Simulation summary

Al2AsIn2P2Sb (space group Pm) was studied in revTPSS, where its m_e* equals 0.11 m₀. HfN3Ti2 (space group I4/mmm) was studied in r2SCAN, where its density of states within about 0.2 eV of the Fermi energy equals 0.355 states/eV per atom. Within PET-OMat-S (machine-learned potential), the (110) GeMoSi surface (space group I4mm) (film 4.6 angstroms in thickness) is found to have a surface energy of 1.66 J/m2. A sheet of BaSrBi4O8 was studied in PBE, where its enthalpy of mixing from the two-dimensional end members SrBi2O4 and BaBi2O4 of the same structure type equals 3.875 meV/atom. Within PBE0, a neutral V(O) center (site 2 of 4) in Mg5O6Zn (space group Cmmm) (24-atom supercell) is found to have a theoretical largest eigenvalue gap in the neighborhood of the Fermi level of 3.464 eV and a theoretical HOMO-LUMO gap of 3.464 eV. the (0001) hexagonal Si2Ta surface (film 8.8 angstroms in thickness) was studied in PET-OMAD-S (machine-learned potential), where its surface energy equals 2.27 J/m2. Within PBE+D3, an In(Si) center in a sheet of S2Si (1 in every 8 substituted) (remark: doubtful) is found to have a work function of 6.52 eV. Within r2SCAN, the (11-20) CCaN2 surface (space group R-3m) (film 3.7 angstroms in thickness) is found to have an average nearest-neighbor distance ⟨d_NN⟩ of 1.494 Å, a separation of the film's two opposite outermost atomic planes of 1.900 Å and a smallest interatomic separation of 1.227 Å. A neutral S(Sn) center in HfS4Sn (space group P-3m1) (24-atom supercell, referenced to the pure elements) was studied in SevenNet-l3i5+D3(BJ) (machine-learned potential), where its E_form equals 3.49 eV. Hf2TaGe4Si2 (space group C222) was studied in SCAN, where its density of states within about 0.4 eV of the Fermi energy equals 0.262 states/eV per atom. Within LDA, a 2D sheet of 3R-MoSe2 (number of layers: 1) (remark: doubtful: it includes the strain energy of another functional's geometry) is found to have an E_f of -0.68 eV/atom. the (11-20) CuPt-ordered GaInSb2 surface (space group R3m) (film 4.5 angstroms in thickness) was studied in LDA, where its theoretical electronic band gap equals 1.00 eV. Experimentally, bulk Ga0.5In0.5Sb (alloy, F-43m) has a band gap of 0.43 eV. GeN4SiZn2 (space group Pc) was studied in LDA (remark: doubtful: it includes the strain energy of another functional's geometry), where its E_f equals -0.76 eV/atom. Within PBEsol, Al3Ga2InN6 (space group P3m1) is found to have a lattice constant a of 3.199 Å and a lattice constant c of 15.64 Å. Within PBEsol, Cu3TaSe4 (space group P-43m) is found to have a volume of 21.8 Å^3/atom. the (100) AlAs2Ga2Sb surface (space group Imm2) (film 8.3 angstroms in thickness) was studied in HSE06, where its CBM depth below vacuum equals 3.80 eV.